Calculated properties

At the a learned potential (on structures that it relaxed and DFT didn't) level, rhombohedral perovskite CuLaO₃ (ion: O, by: vacancy, directions: 3) shows a ML-potential V_O diffusion barrier E_mig for transport in all three directions of 0.70 eV. At the a learned potential (on structures that it relaxed and DFT didn't) level, orthorhombic Al₂YLaO₆ (No. 31) (ion: O, by: vacancy, directions: 3) shows a ML-potential V_O diffusion barrier E_mig for transport in all three directions of 0.74 eV. At the a learned potential (on structures that it relaxed and DFT didn't) level, monoclinic lithium aluminum oxide (No. 15) (ion: O, by: vacancy, directions: 3) shows a ML-potential V_O diffusion barrier E_mig for transport in all three directions of 1.89 eV. According to a learned potential (on structures that it relaxed and DFT didn't), tetragonal NiBi₂O₄ (No. 130) (ion: O, by: vacancy, directions: 3) has a ML-potential V_O diffusion barrier E_mig for transport in all three directions of 0.74 eV. At the a learned potential (on structures that it relaxed and DFT didn't) level, MgCdO2 (I-42d) (ion: O, by: vacancy, directions: 3) shows a ML-potential V_O diffusion barrier E_mig for transport in all three directions of 1.11 eV.